Simulation summary

## InCrBF₆ (P1, #1)
HSE06 hybrid DFT results
theoretical largest energy gap near the Fermi level: 3.738 eV
theoretical energy of the lowest unoccupied state relative to the highest occupied state: 3.738 eV
maximum site-projected spin moment: 3.690 μ_B

## MoCoNi₂ (Cmcm, #63)
r2SCAN meta-GGA results
volume: 11 Å^3/atom

## NbAu₂Zn₃ (1 1 0) (P4/mmm, #123), film thickness 8.1 Å
r2SCAN meta-GGA results
N(E) within ~0.2 eV of EF: 0.362 states/eV per atom

## La₃Co₂In₄ (P3, #143), neutral antisite In on the Co sublattice (9-fold site), simulation box of 27 atoms
DFT (PBEsol) results
N(E) within ~0.4 eV of EF: 0.802 states/eV per atom

## CoSn₄ (1 0 1) (P4/nbm, #125), film thickness 8.3 Å
DFT (PBEsol) results
N(E) within ~0.2 eV of EF: 0.640 states/eV per atom

## Ca2Cu3ZnGe4 (P-4m2), neutral Cu vacancy (4-fold site), 30-atom cell
HSE06 hybrid DFT results
N(E) within ~0.4 eV of EF: 0.289 states/eV per atom

## Zr₂TiGa₂ (P4/mbm, #127)
r2SCAN meta-GGA results
magnetic moment per atom: 0.4 μ_B/atom

## In₂SbBi (I4̄2d, #122)
DFT (PBEsol) results
heat of formation: 0.0 eV/atom

## iridium monoboride (P6̄m2, #187)
SevenNet-0 (machine-learned potential) results
volume: 11 Å^3/atom

## Cs₂Rb₂OAt₂ (1 0 0) (I4/mmm, #139), film thickness 5.7 Å
DFT (PBEsol) results
E_vac − E_CBM: 1.7 eV

## Zr2FePd (P4/mmm)
PET-OMat-S (machine-learned potential) results
remark: doubtful: it relaxed to a cell whose proportions differ from the given one's by over 8%
polycrystalline shear modulus in the Voigt-Reuss-Hill approximation: 25.28 GPa
E_VRH: 71.10 GPa
C11: 155.4 GPa
C12: 88.77 GPa
C13: 128.9 GPa
C33: 183.1 GPa

## Sr₆IrPt (P3̄1c, #163), neutral antisite Sr on the Pt sublattice, relative to the pure elements, supercell of 32 atoms
SCAN+rVV10 results
remark: doubtful: it includes the strain energy of another functional's geometry
defect formation energy: 3.3 eV

## CaPtPdGa2 (P4/nmm)
r2SCAN+SOC results
N(E) within ~0.2 eV of EF: 0.429 states/eV per atom

## Mg₄AlSn (P4/mmm, #123)
r2SCAN meta-GGA results
N(E) within ~0.2 eV of EF: 0.336 states/eV per atom

## Ca₄GeTe₄S (I4, #79)
DFT (PBEsol) results
strong-absorption edge at α = 10 × 10⁴ cm⁻¹: 2.472 eV
reflectivity at 589 nm: 32.72 %
index of refraction n for 589 nm light: 3.668
extinction coefficient at 589 nm: 0.129
index of refraction n for 193 nm light: 1.469
extinction coefficient at 193 nm: 2.148

## BaMnP₂S₈ (112̄0) (P3̄, #147), film thickness 8.7 Å
r2SCAN meta-GGA results
ionization potential: 5.9 eV